DFT results

With DFT-r2SCAN, we obtain for a gold substitutional on silver (Au$_\text{Ag}$) in AlAg$_2$Mg (Fm$\bar{3}$m) (substituted fraction x = 1/16) (remark: doubtful: it includes the strain energy of another functional's geometry) a substitution energy of -0.74 eV.

Calculations on a lead substitutional on indium (Pb$_\text{In}$) (site 2 of 3) in Ga$_4$In$_3$P$_7$ (P1) (substituted fraction x = 1/6) with DFT-PBEsol yield a substitution energy of 1.58 eV.

Calculations on a bismuth substitutional on selenium (Bi$_\text{Se}$) in Pb$_3$S$_2$Se (I4/mmm) (substituted fraction x = 1/5) with DFT-PBEsol (remark: doubtful) yield a substitution energy of 2.28 eV.

With MACE-MPA-0 (machine-learned potential), we obtain for a zinc substitutional on manganese (Zn$_\text{Mn}$) (site 3 of 3) in AuMn$_3$La$_2$Si$_4$ (C222) (substituted fraction x = 1/9) a substitution energy of 0.25 eV.

With SevenNet-l3i5 (machine-learned potential), we obtain for a niobium substitutional on titanium (Nb$_\text{Ti}$) (site 2 of 3) in TiSiC$_2$ (P3m1) (substituted fraction x = 1/9) a substitution energy of 0.54 eV.

Calculations on S substituting for Br in ordered TiNCl₀.₅Br₀.₅ (No. 25) (1 of 4 replaced) with PET-OMat-S+D3(BJ) (machine-learned potential) yield a substitution energy of 1.79 eV.

Calculations on a phosphorus substitutional on carbon (P$_\text{C}$) (site 2 of 5) in SiC (P3m1) (substituted fraction x = 1/20) with DFT (LDA) (remark: doubtful: it includes the strain energy of another functional's geometry) yield a substitution energy of 2.40 eV.

With DFT-PBEsol, we obtain for Cd substituting for In in ScInN2 (P4/mmm) (1 in 8) a substitution energy of 1.47 eV.

With MACE-MPA-0 (machine-learned potential), we obtain for a gallium substitutional on silicon (Ga$_\text{Si}$) (site 6 of 7) in ordered Ge$_{0.125}$Si$_{0.875}$ (R3m) (substituted fraction x = 1/28) a substitution energy of 0.35 eV.

With DFT (LDA), we obtain for a tin substitutional on bismuth (Sn$_\text{Bi}$) (site 2 of 3) in a sheet of In$_2$SbBi (substituted fraction x = 1/6) (remark: doubtful: it includes the strain energy of another functional's geometry) a substitution energy of 0.33 eV.

With PBE+D3, we obtain for an antimony substitutional on arsenic (Sb$_\text{As}$) (next to 4 In) in Ga$_3$In$_3$P$_4$As$_2$ (P3m1) (substituted fraction x = 1/6) (remark: doubtful: it includes the strain energy of another functional's geometry) a substitution energy of 0.68 eV.

Calculations on In substituting for Sn in SnSi3Ge4 (R3m) (1 in 4) with DFT-PBE (remark: doubtful: it includes the strain energy of another functional's geometry) yield a substitution energy of 0.14 eV.

Calculations on a tungsten substitutional on molybdenum (W$_\text{Mo}$) (next to 2 S, 1 Se and 3 Te) in a sheet of ordered MoSe$_{0.25}$S$_{0.75}$Te (substituted fraction x = 1/16) with PET-OMat-S (machine-learned potential) yield a substitution energy of 0.43 eV.

With DFT-PBE, we obtain for a phosphorus substitutional on arsenic (P$_\text{As}$) (site 2 of 2) in Ga$_5$As$_4$Bi (Cm) (substituted fraction x = 1/12) (remark: doubtful: it includes the strain energy of another functional's geometry) a substitution energy of -0.02 eV.

Calculations on a titanium substitutional on tantalum (Ti$_\text{Ta}$) in MoWTa (I4mm) (substituted fraction x = 1/9) with DFT-PBEsol yield a substitution energy of -0.03 eV.

Calculations on a gallium substitutional on silicon (Ga$_\text{Si}$) (site 2 of 2) in SnSi$_2$Ge$_3$ (P3m1) (substituted fraction x = 1/8) with PET-OMAD-S (machine-learned potential) yield a substitution energy of -0.16 eV.